Simulation summary

compound	space group	system	theory	remark	result
aqueous cleavage of the Sn-O bond of Sn(CH3)(OH)2-OSn(OH)2CH3 (a cluster model of a tin-oxo resist) by HF2⁻ with NH4⁺	-	reactants plus 3 explicit H2O, preformed etchant complex conc. 1 M, incoming group attaches to the metal first	ωB97M-V/SMD//B3LYP-D4	this method missed its lab check; includes the metal's uptake of water; the metal may hold too few waters; forms with a further bridge, which can be much lower, were left out	G(INT3) − G(separated reactants) at 25 °C with the bond intact and a new non-water group bound to the metal -73.3 kJ mol⁻¹; ΔG(TS4) vs. separated reactants (Sn–O cleavage, 25 °C) -41.6 kJ mol⁻¹; ΔG of the product complex vs. separated reactants (25 °C) -55.2 kJ mol⁻¹
α-Al2O3	R-3c	interstitial Ni, charge +1, spin 1/2, about Ci symmetry, nucleus: O with 4 Al at 1.88 to 2.05 Å and 1 Ni at 2.01 Å, 2.01 Å from the atom with the most spin, mean of 4 alike	PBEsol on HSE06 geometries	-	a_iso(¹⁷O) -30.8 MHz; uniaxial hyperfine constant b of the oxygen-17 nucleus (A∥ = a + 2b) -8.42 MHz; CQ(¹⁷O) 1.82 MHz; spin-up minus spin-down electron count in the atom's Voronoi cell 0.043 electrons
ZrSi2	Cmcm, orthorhombic	vacancy-assisted Ir migration, substitutional on the Zr site, bound to V_Zr, lattice parameters c < a < b, chemical-potential bounds set by elemental phases or spontaneous vacancies, no competing compounds	DFT-r2SCAN	this method missed its lab check; an upper bound; diffusion in real samples may be far faster	activation energy of diffusion with equilibrium vacancies, Zr-rich 6.63 eV; activation energy of diffusion with equilibrium vacancies, Si-rich 5.05 eV
B/P co-doped amorphous silica (3 B and 2 P per 14 Si, Si28B6P4O75 supercell)	-	reaction B-O + H2S → B-SH + H-O of one molecule with one B-O bond, in the pre-reaction complex at a representative 1.35 Å B–O bond, attacked B coordinated by 3 O, leaving O by 1 B and 1 Si at 142° to the bond	r²SCAN+rVV10	the glass is a bond-switching model	QTAIM charge of the attacked B center 2.43 e; Bader effective charge of the departing O atom -1.62 e; partial charge (Bader) on the molecule's S 0.13 e; Bader effective charge of the H atom that undergoes transfer -0.06 e
nitrogen on the oxygen site near the interface of SiO2 on polar-face Al0.25Ga0.75N	-	5.5 Å into the amorphous SiO2 from interface 2, the N face, (000-1), of Al0.25Ga0.75N against SiO2, at a site bonded to 2 Si, Fermi level at the VBM of Al0.25Ga0.75N, against N2 molecules and O2 molecules	HISS	one site in one model; its depth differs with its charge; not checked against measurements	defect formation energy in charge state -1 8.93 eV
rutile GeO2	-	Cd at the Ge position, charge -1, spin 1/2, about D2h symmetry, nucleus: Ge with 6 O at 1.85 to 1.91 Å, 3.45 Å from the atom with the most spin, mean of 4 alike	DFT-HSE06	-	⁷³Ge quadrupolar coupling constant 12.0 MHz; quadrupole asymmetry parameter 0.55; spin-up minus spin-down electron count in the atom's Voronoi cell -0.001 electrons; PAW-sphere s spin population of the atom -0.001 electrons; atomic p spin population ρp (PAW sphere) -0.001 electrons; d-projected spin magnetization within the atom's PAW sphere 0.001 electrons
AlN	-	vanadium at the Al position, charge 0, spin 1, about C3v symmetry, nucleus: N with 3 Al at 1.88 Å and 1 V at 2.01 Å, 2.01 Å from the atom with the most spin	PBEsol on HSE06 geometries	-	¹⁴N Fermi contact hyperfine constant -3.11 MHz; ¹⁴N dipolar HFCC A_dip (A∥ = A_iso + 2A_dip) -0.49 MHz; ¹⁴N nuclear quadrupole coupling constant 0.12 MHz; spin-up minus spin-down electron count in the atom's Voronoi cell 0.035 electrons
a-In–Ga–Zn–O with cation ratio In:Ga:Zn = 1:1:4	-	Zn atom (neighbours O at 1.87, 1.92 and 2.00 Å; nearest metal Ga at 2.64 Å; 4.89 Å from the defect) at an O vacancy holding one H (charge 0; as H on metal; the missing O was bonded to 2 Ga and 2 Zn; nearest metals Ga at 1.8 Å, Zn at 1.8 Å, Zn at 2.5 Å, Ga at 2.6 Å and Zn at 3.3 Å)	LAK on r²SCAN geometries	a learned potential made the glass; it may ionize in a larger cell; this form is never the stable one in HSE06	integrated s spin density within the atom's PAW sphere 0.023 electrons; p-electron spin moment of the atom within its PAW sphere 0.039 electrons; local d spin magnetization in the PAW sphere 0.021 electrons
wurtzite AlN co-doped with Ti on 2.08% of cation sites and C on 2.08% of anion sites	-	zero stress, single Al47TiCN47 SQS, homogeneous polarization switching via the nonpolar h-BN-like phase	HSE06 on r²SCAN+rVV10 geometries	not checked against measurements	ferroelectric switching barrier 212.3 meV per formula unit
amorphous indium-zinc oxide (1:2 In:Zn)	-	O atom (of a hydroxyl; neighbours In at 2.12 Å (which has 6 O), In at 2.14 Å (6 O); H at 0.978 Å; 0.98 Å from the defect) at interstitial H (charge +1; as a hydroxyl; nearest metals Zn at 2.3 Å, In at 2.5 Å, In at 2.6 Å, In at 2.8 Å and In at 2.9 Å)	r²SCAN with half a core hole	such values missed their lab check; a learned potential made the glass	shift in the O K-edge absorption threshold with respect to the same atom without the defect 2.00 eV; O K-edge XAS centroid shift vs. the same atom in the defect-free structure 1.48 eV
Mo3Al	Pm-3n	free-standing 0.61 nm thick (110) film, 7 atomic layers, both faces Mo-terminated and cut 0.87 Å above the next Al layer, 300 K, current along [001]	PBEsol + non-self-consistent spin-orbit coupling on rescaled r²SCAN geometries	not checked against measurements; functionals differ widely on its moments	Sharvin conductance per unit width 8.04 G₀/nm; ballistic conductance per unit cross-sectional area 1.02 ×10¹⁵ S/m²; ballistic conductance per unit area normalised by its bulk value 1.85; conductivity ratio σ/σ_bulk assuming equal, constant relaxation times 1.25
BH3* → BH2* + H* on Ru(10-15) already carrying 11.8 × 10¹⁴ B adatoms/cm²	-	A = 1.35 nm²	optB88-vdW//rev-vdW-DF2	the same calculation in rev-vdW-DF2 missed its lab check on clean surfaces' barriers	activation energy (Ea) relative to the adsorbed reactant state 0.18 eV; reverse barrier height, Eb,rev, from products at infinite separation on the surface 0.36 eV; transition-state level on the energy profile, with the gas-phase reactant as zero -2.31 eV; change in transition-state energy from the clean surface, with both energies relative to the gas 0.26 eV
N2H4* → 2 NH2* on F-precovered Ir(211) (12.8 F/nm²)	-	1.09 nm² surface supercell	r²SCAN+rVV10//rev-vdW-DF2	the same calculation in rev-vdW-DF2 missed its lab check on clean surfaces' barriers; the layer rearranges into a higher form than its reference, and a lower one may exist	activation energy (Ea) relative to the adsorbed reactant state 1.55 eV; reverse barrier height, Eb,rev, from products at infinite separation on the surface 2.00 eV; change in transition-state energy from the clean surface, with both energies relative to the gas -0.12 eV
Si	-	interstitial Pd, charge state 0, defect concentration 1×10²⁰ cm⁻³, T = 300 K, within the RTA	HSE06 (partly with r²SCAN force constants) + T-matrix and Boltzmann transport	the same calculation in r2SCAN missed its lab check; rough, as an atom is too loosely held to be harmonic	vibrational frequency below which modes carry 50% of the phonon heat flux 3.5 THz; phonon mean free path ℓ at which the normalised accumulated κ is 50% 120 nm
5-coordinated surface site of FeF3 (01-12)	-	reaction Fe(acac)* + 2 F* → Fe vacancy + FeF2(acac)(g) at a top Fe atom (originally bonded to 5 F), cell area 1.33 nm²	rev-vdW-DF2//r²SCAN+rVV10	not checked against measurements	energy change on desorption of the etch product 3.87 eV
beta-Ga2O3	C2/m, monoclinic	Al-Zn pair (Al_{Ga}–Zn_{Ga}), charge +1, spin 1, on the Ga site with 4 O at a mean 1.84 Å and the Ga site with 6 O at a mean 2.00 Å, about C1 symmetry, nucleus: Ga with 4 O at 1.81 to 1.91 Å, 4.82 Å from the atom with the most spin	DFT-HSE06	the isotropic part lacks core polarization	principal value of A(⁶⁹Ga) closest to zero -30.4 MHz; gallium-69 hyperfine parameter along the principal axis of second-strongest coupling -31.3 MHz; principal value of A(⁶⁹Ga) with the greatest magnitude -32.0 MHz